{"formula": "amorphous InGaZnO4 of low density (5.24 g/cm³)", "case": "O atom (bonded to 2 In and 2 Zn; 2.65 Å from the defect) at interstitial H (charge -1; as H on metal; nearest metals In at 1.8 Å, Zn at 2.0 Å, Zn at 2.4 Å, Zn at 2.5 Å and In at 3.2 Å)", "xc": "r²SCAN", "remark": "such values missed their lab check; a learned potential made the glass; usually not the lowest form at this charge", "¹⁷O quadrupole coupling constant (C_Q) [MHz]": -1.98, "asymmetry parameter of the nuclear quadrupole interaction": 0.85}